DFT results

With r2SCAN, we obtain for L10 CoPd an enthalpy of formation of 0.06 eV atom⁻¹.

Calculations on Mg2Sc2Ti2O9 [P-3c1] with r2SCAN+U+rVV10 yield an enthalpy of formation of -3.46 eV atom⁻¹.

With r2SCAN+rVV10, we obtain for SrNi₇C₃₂O₃₂ [R3, #146] (no spin) an enthalpy of formation of -0.62 eV atom⁻¹.

With r2SCAN, we obtain for Cu₄ZnAl₅ [P3̄m1, #164] an enthalpy of formation of -0.20 eV atom⁻¹.

With r2SCAN, we obtain for Ba₂₄ZrMo₇O₄₈ [P1, #1] an enthalpy of formation of -2.81 eV atom⁻¹.

With r2SCAN+rVV10, we obtain for In₇WSe₂₀ [P1, #1] an enthalpy of formation of -0.34 eV atom⁻¹.

With r2SCAN, we obtain for CaPdZn [Imma, #74] an enthalpy of formation of -0.60 eV atom⁻¹.

Calculations on ScNi₂In [Fm3̄m, #225] with r2SCAN yield an enthalpy of formation of -0.46 eV atom⁻¹.

Calculations on Sr4LaO(BO3)3 [Cm] with r2SCAN+rVV10 yield an enthalpy of formation of -3.21 eV atom⁻¹.

Calculations on Cu₂MgP₂S₆ [R3, #146] with r2SCAN yield an enthalpy of formation of -0.60 eV atom⁻¹.

With r2SCAN, we obtain for AgMg₄Ti₅O₁₆ [P1, #1] an enthalpy of formation of -2.78 eV atom⁻¹.

Calculations on Ba₂Ag₅Zn₅ [Amm2, #38] with r2SCAN+rVV10 yield an enthalpy of formation of -0.21 eV atom⁻¹.

Calculations on PtAuAsS2 [Cmc21] with r2SCAN yield an enthalpy of formation of -0.31 eV atom⁻¹.

With r2SCAN, we obtain for LaTaN3 [Imma] an enthalpy of formation of -1.30 eV atom⁻¹.

With r2SCAN, we obtain for Cu₂ZrTe₃ [C2/m, #12] an enthalpy of formation of -0.61 eV atom⁻¹.

Calculations on KBaNi₄P₄ [Cmmm, #65] with r2SCAN yield an enthalpy of formation of -0.74 eV atom⁻¹.

With r2SCAN, we obtain for Sc₂SiSe [Cmcm, #63] an enthalpy of formation of -1.37 eV atom⁻¹.

With r2SCAN+rVV10, we obtain for Lu2SI2 [R-3m] an enthalpy of formation of -1.69 eV atom⁻¹.

With r2SCAN+rVV10, we obtain for Rb₂NaSbSe₄ [I4̄2m, #121] an enthalpy of formation of -0.99 eV atom⁻¹.

With r2SCAN, we obtain for Hf₄Ru₁₂C₃ [P4/mmm, #123] an enthalpy of formation of -0.37 eV atom⁻¹.

Calculations on CsSmZnTe₃ [Cmcm, #63] with HSE06+D3 yield an enthalpy of formation of -1.29 eV atom⁻¹.

With r2SCAN, we obtain for TiTcGa [I4mm, #107] an enthalpy of formation of -0.58 eV atom⁻¹.

Calculations on Al₁₁O₁₅N [P1, #1] with r2SCAN yield an enthalpy of formation of -3.13 eV atom⁻¹.

With r2SCAN, we obtain for Y16FeSe15S16 [P1] an enthalpy of formation of -1.94 eV atom⁻¹.